Calculated properties

According to r2SCAN, a Ga atom (bonded to 4 O; 2.87 Å from the defect) at interstitial H (charge -1; as H on metal; nearest metals In at 1.8 Å, Ga at 2.7 Å, Zn at 2.9 Å, Ga at 2.9 Å and In at 2.9 Å) in a-InGaZnO4 cooled at a rate of 3 × 10¹² K/s (remark: not checked against measurements; a learned potential made the glass; usually not the lowest form at this charge; includes a lasting rearrangement of the glass; without the cell's charged background, about 0.2 eV higher per unit of positive charge; with the core hole its sign may differ) has an initial-state Ga 1s binding energy relative to the average for gallium in the defect-free film of 0.38 eV and a Ga 1s binding energy shift in the initial-state approximation, relative to the same atom without the defect of -0.03 eV.
At the r2SCAN level, a Ga atom (bonded to 4 O; to 5 O without the defect; 3.68 Å from the defect) at interstitial H (charge -1; as a hydroxyl; nearest metals Ga at 2.0 Å, Ga at 2.5 Å, Ga at 2.5 Å, Ga at 3.1 Å and Ga at 3.7 Å) in amorphous-phase Ga2O3 (remark: not checked against measurements; a learned potential made the glass; metals trap two of the electrons, and in HSE06 such forms are almost never as stable as charge +1; without the cell's charged background, about 0.2 eV higher per unit of positive charge; with the core hole its sign may differ) shows an initial-state Ga 1s binding energy relative to the average for gallium in the defect-free film of -0.53 eV and a Ga 1s binding energy shift in the initial-state approximation, relative to the same atom without the defect of -0.07 eV.